Simulation summary

## cubic La(110)/LaYO3(100) contact
r2SCAN+rVV10 with HSE06 band edges results
remark: this method failed a lab check: a barrier's change between two metals on one substrate
electron barrier: 1.76 eV
hole barrier: 4.60 eV

## TiC(100)/YN(100) contact
r2SCAN+rVV10 with HSE06 band edges results
remark: this method failed a lab check: a barrier's change between two metals on one substrate
electron barrier: 0.531 eV
hole barrier: 0.534 eV